a Si dangling bond (backed by two C and one O) near the interface of SiO2 on 3C-SiC(001), 0.8 Å into the 3C-SiC from interface 1, total charge 0, reaction: Si• + H2O → Si-OH + H
functional: HSE
remark: one path at one site in one model; the bonds that change differ from those named; a higher saddle may be missing; not checked against measurements
saddle-point energy relative to the neutral dangling bond and H2O at infinite separation: 2.37 eV

SiO2 on Si0.75Ge0.25(110) strained to Si, Si dangling bond (backed by three Si, a centre of the Pb family) near the interface, 0.7 Å into the Si0.75Ge0.25 from interface 2, total charge 0, reaction: Si• + H2O → Si-OH + H
functional: r2SCAN+rVV10
remark: one path at one site in one model; the bonds that change differ from those named; the released atom ends up bonded, not free; not checked against measurements
saddle-point energy relative to the neutral dangling bond and H2O at infinite separation: 0.82 eV